Computed values

We ran PET-OMAD-S (machine-learned potential) on PbGeP2 (I-42d) and found that its lowest optical-branch frequency at the BZ center (negative for an imaginary mode) is 30.93 cm-1.
When Al4Se3S3 (Cm) (+1% strain along the [001] axis, no transverse cell relaxation) is calculated with r2SCAN+D3(BJ), the lowest optical-branch frequency at the BZ center (negative for an imaginary mode) is 55.06 cm-1.
When In2Al3P4Sb (R3m) (+2% biaxial strain in the (11-20) plane, other dimensions held) is calculated with PET-OMat-S (machine-learned potential), the lowest optical-branch frequency at the BZ center (negative for an imaginary mode) is 41.51 cm-1.
When LiCu6Ge (P-6m2) is calculated with MACE-MPA-0 (machine-learned potential), the lowest optical-branch frequency at the BZ center (negative for an imaginary mode) is 89.60 cm-1.
When Lu2Zr2S7 (Fd-3m) is calculated with PBEsol, the lowest optical-branch frequency at the BZ center (negative for an imaginary mode) is -96.05 cm-1.
We ran HSE06 on Y3IrAg2 (P-3m1) and found that its lowest optical-branch frequency at the BZ center (negative for an imaginary mode) is 64.44 cm-1.
We ran r2SCAN on MgZn3Si4As8 (P1) and found that its lowest optical-branch frequency at the BZ center (negative for an imaginary mode) is 63.43 cm-1.
When IO2F (Cc) ((010) biaxial strain, ε = +1%) is calculated with HSE06+D3(BJ) (remark: doubtful: it relaxed to a cell whose proportions differ from the given one's by over 8%), the lowest optical-branch frequency at the BZ center (negative for an imaginary mode) is 85.21 cm-1.